First-principles data

Within r²SCAN+DMFT on the frontier bands at 600 K, paramagnetic, Nb2SrRbO6 (space group P4/mmm, No. 123) is found to have an effective mass enhancement m*/m_b (DFT+DMFT, frontier-band model) of 1.2, an electronic specific heat coefficient per formula unit (frontier-band DMFT) of 4.9 mJ/(mol K²), a calculated electronic gap of the paramagnetic phase from dynamical mean-field theory applied to the frontier bands of 0.0 eV and a paramagnetic-state persistent on-site moment (one Cartesian component) from dynamical mean-field theory on the frontier bands of 0.1 μ_B.